First-principles data

Within r2SCAN + SOC, Tl2ThSnS4 (P2/m) is found to have a valence spin splitting of 0.00 meV, a valence spin splitting coefficient α of 0.00 eV Å, a conduction spin splitting of 0.00 meV and a conduction spin splitting coefficient α of 0.00 eV Å.

Within r2SCAN + SOC, Mg3 S2 Se1 (Immm, no. 71) is found to have a valence spin splitting of 0.00 meV, a valence spin splitting coefficient α of 0.00 eV Å, a conduction spin splitting of 0.00 meV and a conduction spin splitting coefficient α of 0.00 eV Å.

Ca4 I2 Te3 (C2/m, no. 12) was studied in r2SCAN + SOC, where its valence spin splitting equals 0.00 meV, its valence spin splitting coefficient α equals 0.00 eV Å, its conduction spin splitting equals 0.00 meV and its conduction spin splitting coefficient α equals 0.00 eV Å.

TlP2 (P21/c) was studied in r2SCAN + SOC, where its valence spin splitting equals 0.00 meV, its valence spin splitting coefficient α equals 0.00 eV Å, its conduction spin splitting equals 0.00 meV and its conduction spin splitting coefficient α equals 0.00 eV Å.

Cl1 Fr3 H2 (P-3m1, no. 164) was studied in r2SCAN + SOC, where its valence spin splitting equals 0.00 meV, its valence spin splitting coefficient α equals 0.00 eV Å, its conduction spin splitting equals 0.00 meV and its conduction spin splitting coefficient α equals 0.00 eV Å.

Bi1 Na2 S4 Y1 (P2/m, no. 10) was studied in r2SCAN + SOC, where its valence spin splitting equals 0.00 meV, its valence spin splitting coefficient α equals 0.00 eV Å, its conduction spin splitting equals 0.00 meV and its conduction spin splitting coefficient α equals 0.00 eV Å.

Tl4AlF7 (C2/m) was studied in r2SCAN + SOC, where its valence spin splitting equals 0.00 meV, its valence spin splitting coefficient α equals 0.00 eV Å, its conduction spin splitting equals 0.00 meV and its conduction spin splitting coefficient α equals 0.00 eV Å.

BaTaSbO6 (P-31c) was studied in r2SCAN + SOC, where its valence spin splitting equals 0.00 meV, its valence spin splitting coefficient α equals 0.00 eV Å, its conduction spin splitting equals 0.00 meV and its conduction spin splitting coefficient α equals 0.00 eV Å.

Within r2SCAN + SOC, Ba6 Hf1 S14 Zn6 (I4/mcm, no. 140) is found to have a valence spin splitting of 0.00 meV, a valence spin splitting coefficient α of 0.00 eV Å, a conduction spin splitting of 0.00 meV and a conduction spin splitting coefficient α of 0.00 eV Å.

Within r2SCAN + SOC, SbF3 (R-3) is found to have a valence spin splitting of 0.00 meV, a valence spin splitting coefficient α of 0.00 eV Å, a conduction spin splitting of 0.00 meV and a conduction spin splitting coefficient α of 0.00 eV Å.

C<sub>22</sub>H<sub>30</sub>Cl<sub>4</sub>N<sub>8</sub>Pd (P-1, no. 2) was studied in r2SCAN + SOC, where its valence spin splitting equals 0.00 meV, its valence spin splitting coefficient α equals 0.00 eV Å, its conduction spin splitting equals 0.00 meV and its conduction spin splitting coefficient α equals 0.00 eV Å.

Within r2SCAN + SOC, K2Pb3F8 (C2/m) is found to have a valence spin splitting of 0.00 meV, a valence spin splitting coefficient α of 0.00 eV Å, a conduction spin splitting of 0.00 meV and a conduction spin splitting coefficient α of 0.00 eV Å.